Computed values

With DFT-r2SCAN, we obtain for CoNiPt2Se8 [P1] a density of electronic states g(E) within roughly 0.4 eV on either side of the Fermi level of 0.261 states/eV per atom.

With r2SCAN+rVV10, we obtain for Ti₂Ag intermetallic [I4/mmm] a density of electronic states g(E) within roughly 0.4 eV on either side of the Fermi level of 0.724 states/eV per atom.